Simulation summary

the gas-phase ion-pair formation e⁻ + InCl(NEtMe) → In(NEtMe)⁺ + Cl⁻ + e⁻ by PBE0-D3(BJ)//ωB97X-D3(BJ) (remark: not checked against measurements) => thermochemical onset at 0 K 5.70 eV
bare Mo(110), MoOCl4 adsorbed on a full inhibitor layer of 3-hexyne (bound by hexyne → C6H9* + ½ H2; 3.3 per nm²), 1.54 nm² cell by r2SCAN+rVV10 (remark: not checked against measurements; the adsorbed precursor is ionized, so this holds only at about one per cell) => adsorption energy for molecular (undissociated) adsorption, negative if favourable -1.95 eV